Computed values

| Compound | Case | Method | Remark | ¹⁷O quadrupolar coupling constant C_Q [MHz] | EFG asymmetry parameter η |
|---|---|---|---|---|---|
| amorphous InGaZnO4 (a-InGaZnO4) | O atom (bonded to 2 Ga and 1 Zn; 3.49 Å from the defect) at an O vacancy holding one H (charge +1; as H on metal; the missing O was bonded to 1 In and 3 Zn; nearest metals Zn at 1.8 Å, Zn at 2.0 Å, In at 2.2 Å, Zn at 2.6 Å and Ga at 3.3 Å) | r2SCAN meta-GGA | such values missed their lab check; a learned potential made the glass | 4.87 | 0.16 |